(11-20) KO3Cl phase II surface, 5.7 Å slab by DFT (PBE) (remark: doubtful: it includes the strain energy of another functional's geometry) → E_surf 0.09 J/m^2
TaNbAsP (Imm2), (010) surface, 6.9 Å film by DFT (PBE) → E_surf 2.39 J/m^2
(0 1 0) orthorhombic cobalt ditelluride surface (Pnnm, No. 58), 9.4 Å slab by DFT (PBE) → E_surf 0.39 J/m^2
(1 0 0) ordered W0.5Mo0.5 surface (Cmmm, No. 65), 9.4 Å slab by SevenNet-0 (machine-learned potential) → E_surf 4.26 J/m^2
ScAlO3 (scandium aluminate) (R3c, No. 161), (11-20) facet, 10.1 Å slab by DFT (r2SCAN) → E_surf 1.71 J/m^2
ZrNF (zirconium nitride fluoride) (F-43m, No. 216), (1 1 0) facet, 3.6 Å slab by DFT (PBE) (remark: doubtful: it includes the strain energy of another functional's geometry) → E_surf 0.45 J/m^2
(1 0 0) ordered Hf0.5Ti0.5O2 surface (P-421m, No. 113), 7.1 Å slab by SevenNet-l3i5 (machine-learned potential) → E_surf 0.95 J/m^2
(1 0 0) tetragonal rutile vanadium dioxide surface, 6.9 Å slab by DFT (PBEsol) (remark: doubtful: it includes the strain energy of another functional's geometry) → E_surf 0.89 J/m^2